Calculated properties

Calculations on Zr₂Zn intermetallic (space group I4/mmm, #139) (face: (0 0 1), rich: Zr) with r2SCAN yield an E_surf of the energetically preferred (001) termination in the Zr-rich limit of 1.50 J/m^2 and a work function of the most stable (001) termination in the Zr-rich limit of 3.62 eV.